formula  system  theory  remark  result
amorphous Si3N4 with 4.3 NH2 and 4.3 NH per 100 Å² of surface  (cyclopentadienyl)trimethoxohafnium adsorbed on a full inhibitor layer of acetylacetone (enol) (bound by Hacac + NH2* → C5H7O2* + NH3; 3.4 per nm²), less one molecule per cell,, 1.16 nm² supercell, gas pressure 10 Pa  transition-state theory on optB88-vdW//r2SCAN+rVV10  not checked against measurements; one patch of a glass that a learned potential made; the slab has a lower form; with estimated vibrations  log10 θeq of the intact molecule at 250 °C, neglecting reactions -9.9
methylated amorphous SiO2 (a model of SiOCH), with 2.8 Si-CH3 and 1.4 OH per nm²  MoCl5 adsorbed on a full inhibitor layer of bis(dimethylamino)dimethylsilane (bound by SiMe2(NMe2)2 + H* → SiC4H12N* + C2H7N; 0.7 per nm²), 1.45 nm² cell, gas at 10 Pa  transition-state theory on rev-vdW-DF2//r2SCAN+rVV10  not checked against measurements; one patch of a glass that a learned potential made; the adsorbed precursor is ionized, so this holds only at about one per cell; the slab may have a lower form; with estimated vibrations  log10 θeq of the intact molecule at 400 °C, neglecting reactions -7.9